Simulation summary

formula & space group & case & theory & remark & result & observed \\
\hline
MgZnO2 & Cmmm, no. 65 & (001)-plane biaxial strain: +0.8% & r2SCAN & - & lowest zone-centre optic mode frequency (negative when imaginary) 75.24 cm^-1 & - \\
CdSnO3 & R32, no. 155 & (11-20)-plane biaxial strain: -3% & PBE & doubtful & hole conductivity effective mass (directional harmonic mean) 1.333 m₀; strain energy Es 15.23 meV/atom & - \\
ZrGeO4 & Cmmm & at 4.5 GPa & PBEsol & - & lattice constant a 6.490 Å; unit-cell parameter b 6.626 Å; unit cell dimension c 3.046 Å; calculated density 5.777 g/cm3; avg. NN distance rNN 1.928 Å; minimum first-shell coordination distance d_min of Zr 2.050 Å & - \\
B12GeC2 & Cm, no. 8 & under uniaxial strain of +2.4% in the [001] direction, other dimensions fixed & HSE06@PBE & - & calculated min. direct gap 2.994 eV & - \\
SrMg2CO & P3m1, no. 156 & (10-10)-plane biaxial strain: -2.4% & PBE+D3 & without LO-TO splitting & maximum zone-center phonon frequency (no LO-TO splitting) 520 cm^-1 & - \\
In3ScO6 & R3, no. 146 & (0001)-plane biaxial strain: -2% & PBE & - & direction-averaged in-plane stress σip (positive for tension) -6.204 GPa & - \\
Ba4PbTi5O15 & P4/mmm, no. 123 & ε_[110] = -0.5%, uniaxial & r2SCAN & - & strain energy Es 0.345 meV/atom; σ_uniaxial (tensile > 0) -1.484 GPa & - \\
rock-salt GaAs & Fm-3m & - & LDA & - & compression modulus 87 GPa & GaAs (F-43m): bulk modulus = 75.5 GPa \\